{"compound": "SiC", "space_group": "F-43m", "system": "interstitial Si at the C core of the Lomer edge dislocation, Burgers vector 1/2⟨110⟩, line along ⟨110⟩, glide plane (001), core structure: 5/7 ring, one defect per 12.3 Å of line", "method": "HSE06 on r2SCAN geometries", "remark": "not checked against measurements; an electronic state is unsure; the crystal between the cell's cores is strongly sheared", "equilibrium charge state q at the dislocation core for EF = E_VBM + Eg/2 [e]": 0.00, "equilibrium charge state q in the bulk for EF = E_VBM + Eg/2 [e]": 3, "charge transition level ε(+2/0) at the dislocation core, relative to the bulk VBM [eV]": 1.03, "charge transition level ε(+3/+2) in the bulk, relative to the VBM [eV]": 1.75, "charge transition level ε(+2/0) in the bulk, relative to the VBM [eV]": 1.85}